Computed values

amorphous Ga-Zn oxide (Ga:Zn = 1:5), O atom (bonded to 4 Zn; 3.55 Å from the defect) at an O vacancy holding two H (charge 0; as two H on metals; the missing O was bonded to 1 Ga and 3 Zn; nearest metals Ga at 1.6 Å, Zn at 2.1 Å, Zn at 2.2 Å, Zn at 3.0 Å and Zn at 3.5 Å); DFT-r2SCAN (remark: such values missed their lab check; a learned potential made the glass; includes a lasting rearrangement of the glass); ¹⁷O quadrupole coupling constant (C_Q): 3.48 MHz; quadrupolar asymmetry: 0.55
Si-N bond breaking in silicon nitride (modeled by the cluster Si(NHSiH3)(OH)2-NHSiH3) by an aqueous etchant of HF plus HCl, 3 further explicit waters, etchant at 1 mol/L, its parts already together, associative path; ωB97M-V/SMD//B3LYP-D4 (remark: this method missed its lab check; the change with temperature is unreliable; ωB97M-V's Si-N barriers are far below those from measured etch rates); Δ‡G at 80 °C (greatest increase from the reactants or any preceding local minimum): 33.0 kJ mol⁻¹; log10 of the Eyring rate constant per bond (s⁻¹) at 80 °C and 1 M preassociated etchant: 8.0
amorphous Ta2O5 between TiN(001) electrodes with 5.2 more O per nm², Ta atom (bonded to 6 O at 1.87 to 2.18 Å; bonded to the added O; 3.2 Å into the amorphous Ta2O5 from the electrode's outer plane) at interstitial O (1.8 Å into the amorphous Ta2O5 from the electrode's outer plane) in a stack; LAK ΔSCF on r2SCAN geometries (remark: atoms' shifts narrowly missed their lab check; one small model of the interface; includes a wider rearrangement of the stack; a final state screened by an electron from the metal, up to 1 eV under the poorly screened one; the oxide's binding energies are probably too high); Ta 4f binding-energy shift from gaseous TaF5 (Fermi-level reference for the solid, vacuum-level reference for the gas): -10.02 eV
amorphous phase of In2O3, reaction In-O + CH3OH → In-OCH3 + H-O of one molecule with one In-O bond, at one 2.16 Å bond picked as typical, with the attacked In bonded to 6 O, and the leaving O to 4 In at angles of 100°, 110° and 127° to the bond, in the product; r2SCAN+rVV10 (remark: a learned potential made the glass; other bonds change too; the molecule falls apart with no barrier); atoms-in-molecules (AIM) charge on the In undergoing attack: 1.95 e; leaving O Bader charge: -1.32 e; Bader effective charge of the O atom originating from the molecule: -1.22 e; QTAIM charge of the transferred H atom: 0.63 e
Co (P63/mmc), step along [0001] on the (10-10) surface, unreconstructed, terrace ending in a close pair of planes, one layer high, from the vicinal (4-1-30) surface with terraces 8.6 Å wide, lowest-energy edge termination in PBEsol, whose least coordinated atom is Co with 7 neighbours; RPBE on rescaled PBEsol geometries (remark: the same calculation in r2SCAN+rVV10 missed its lab check); E_step per period along the step: 493 meV; step energy per unit length: 121.2 meV/Å
zinc at a Σ5 coincidence-site-lattice symmetric tilt boundary in fcc Rh, (310) plane and [001] tilt axis, substituting for Rh, 1.09 solute atoms per nm²; r2SCAN + Landauer transport (remark: this method missed its lab check on pure metals' clean boundaries; may not be converged); solute contribution to the specific grain boundary resistance: 0.024 fΩ m²; specific resistance (resistance × area): 0.549 fΩ m²; ⟨R⟩, average electron reflection probability: 56.5 %; G/A (Landauer): 1.029 ×10¹⁵ S/m²
Si-H cleavage reaction between the F⁻ anion and silicon in aqueous media (cluster model: SiH(SiH3)2-H), 6 further explicit waters, etchant at 1 mol/L, an alternative to the lowest path found, direct path with no adduct; ωB97M-V/SMD//B3LYP-D4 (remark: this method missed its lab check); Δ‡G at 25 °C (greatest increase from the reactants or any preceding local minimum): 115.8 kJ mol⁻¹
α-cristobalite SiO2(101) with 4.9 single silanols per nm², band of the symmetric Hf-N stretch of N bonded to two C and Hf (mixed with the rock of CH3 bonded to N; symmetric N-C stretch of CH3 bonded to N; one mode per cell) at the reacting site after the step Mg-O-H* + Hf(NMe2)4 → Mg-O-Hf(NMe2)3* + HNMe2 (earlier: MgCp2 binds at O-H and loses Cp as CpH, then H2O replaces the grafted group's Cp with OH, releasing CpH), 1.6 nm² cell; DFT-PBEsol (remark: not checked against measurements; the product may have lower forms); IIR per cell (E ⊥ surface): 11 km/mol